DFT results

Formula & Symmetry & Case & Theory & Formation enthalpy [eV atom⁻¹] \\
\hline
Ca$_x$Sr$_{1-x}$MoO$_4$ (x = 0.65) & I4$_1$/a & random solid solution & r²SCAN & -2.8 \\
Si$_{2.25}$Fe$_{0.75}$N$_4$ & P6$_3$/m & random solid solution & r²SCAN & -0.8 \\
In1.5Lu0.5O3 & Ia-3 & random alloy & r²SCAN & -2.3 \\
melilite-type Sr$_2$MnGe$_2$OS$_6$ & - & - & r²SCAN & -1.5 \\
Si$_{1-x}$Ge$_x$ (x = 0.255) & Fd-3m & random solid solution & r²SCAN & 0.0 \\
Co$_x$Fe$_{1-x}$B (x = 0.75) & Pnma & random solid solution & r²SCAN & -0.2 \\
Sc$_x$Mo$_{1-x}$N (x = 0.938) & Fm-3m & random solid solution & r²SCAN & -2.1 \\
Ca$_2$GeI$_6$ & P-31m & - & r2SCAN+rVV10 & -1.3 \\
SrSnS$_3$ & Pnma & - & r²SCAN & -1.3 \\
Gd$_{1.167}$Y$_{1.833}$GaO$_6$ & Cmc2$_1$ & random solid solution & r²SCAN & -3.4 \\
VO$_3$ & C2/m & - & r2SCAN+rVV10 & -2.2 \\
In0.1Sc0.9TaO4 & P2/c & random alloy & r²SCAN & -3.4 \\